First-principles data

[DFT-HSE06] tetragonal CdHgZn2Se4 (cadmium mercury zinc selenide) in P-42m: theoretical electronic band gap = 1.3 eV